Computed values

With r2SCAN+rVV10, we obtain for a rhombohedral HfO2 (111) slab model (space group R3, No. 146, 5 cation layers, no substrate) (hkl with respect to a = 5.1 Å, b = 5.1 Å, c = 5.1 Å, both surfaces with 1 adsorbed HF per 44 Å² supercell, surfaces named by the as-cut polarization direction) (remark: not checked against measurements; the film left that phase as it relaxed, and what it became depends on the search; rough, as the bare film leaves this phase) an E_ads per HF on the clean slab (negative if exothermic) of -2.328 eV.